DFT results

formula, symmetry, case, method, average nearest-neighbor distance [Å], film thickness (nucleus to nucleus) [Å], separation of the closest pair of atoms [Å]
RhCo3 (0001) surface, "P63/mmc, #194", film 6.1 angstroms in thickness, GGA-PBEsol, 2.453, 4.055, 2.434
TiCo2P2 (11-20) surface, "P-3m1, #164", film 3.6 angstroms in thickness, r²SCAN, 2.280, 2.269, 2.241